First-principles data

Mg₃STe₂ (P3̄m1); r²SCAN+D3(BJ); hole effective mass mh* harmonically averaged over directions: 0.373 m0
Au₃Ag₂In₂Sb₃ (Pm); GGA-PBEsol; formation energy: 0.01 eV atom⁻¹
LaPd₂Si₃ (P6/mmm); GGA-PBEsol; formation energy: -0.72 eV atom⁻¹
CdInAlO₄ (R3m), fixed MgInAlO₄ cell; PBE0; computed minimum direct energy gap: 3.824 eV
CsBe3NiF9 (P-6c2); r²SCAN; computed Eg sampled on the k-grid (possibly larger than the full-zone gap, set to 0 when less than 0.1 eV): 3.55 eV
Ni3Sn2 (Pnma), +2% biaxial strain in the (001) plane, other dimensions held; PET-MAD-S 1.6 (machine-learned potential); strain energy Es: 10.78 meV atom⁻¹; average of the two in-plane principal stresses (tension taken as positive): 5.518 GPa
LaBiGa₂O₆ (I4̄2m); r²SCAN (remark: doubtful); hole effective mass mh* harmonically averaged over directions: 1.477 m0
SrBiO2Cl (Cmcm); MACE-MPA-0 (machine-learned potential); volume per atom: 21.2 Å3/atom
GaAl2P3 (I-4m2); GFN1-xTB (tight binding); GH: 37.66 GPa; polycrystalline Young's modulus (Hill): 95.37 GPa; C11: 125.8 GPa; C12: 28.12 GPa; C13: 50.89 GPa; C33: 101.0 GPa
VSnS₄ (Cmmm), 3 GPa; GGA-PBEsol; electronic density of states near the Fermi level (within about 0.2 eV): 0.364 states/eV per atom; spin polarization ratio near the Fermi energy: 59.86 %; max. atomic spin moment ms: 1.069 μ_B
Pb₂TiTaO₆ (P4/mmm), uniaxially strained by +1% along [100]; GGA-PBE (remark: doubtful); total magnetic moment per atom: 0.02 μB/atom
La₄Mn₃NiSi₄ (Pmm2); GGA-PBEsol; formation energy: -0.58 eV atom⁻¹
simple cubic elemental antimony, 6 GPa; GGA-PBE; computed band gap: 0.00 eV; vs experimental value: Sb (amorphous) at ambient pressure: band gap 0.1 eV
ThPt₂Si₂ (P4/nmm); optB86b-vdW; volume per atom: 17.9 Å3/atom
HfNbAlC (P3̄m1), uniaxially strained by -1.5% along [0001]; GGA-PBE; volume per atom: 15.6 Å3/atom
Cs₂PbClF₆ (Fm3̄m); LDA; volume per atom: 20.2 Å3/atom
skutterudite-type NiSb₃; GGA-PBE; electronic density of states near the Fermi level (within about 0.4 eV): 0.525 states/eV per atom
Sr₂TiMnO₆ (P4/mmm); WC (remark: not the ground state; doubtful); electronic density of states near the Fermi level (within about 0.2 eV): 0.097 states/eV per atom; spin polarization ratio near the Fermi energy: 89.75 %
NbWSe4 (P-3m1); PBE+D3(BJ); formation energy: -0.69 eV atom⁻¹
Y₂HfGeO₇ (Cm); SevenNet-0 (machine-learned potential); lowest optical phonon frequency at Γ (imaginary shown as negative): 93.80 cm⁻¹
GdAu₂Ga₂ (P4/nmm); PBE+U; volume per atom: 20.4 Å3/atom
AgNiSb₂ (P3̄m1); PET-OMat-S (machine-learned potential) (remark: without LO-TO splitting); top zone-centre optical mode: 195 cm⁻¹
Mo₃VS₅Se₃ (P3m1); r²SCAN+rVV10; computed band gap: 0.00 eV
MoSSe (P6̄m2), (0001) in-plane biaxial strain of +1.2%; PBE+D3(BJ); volume per atom: 18.8 Å3/atom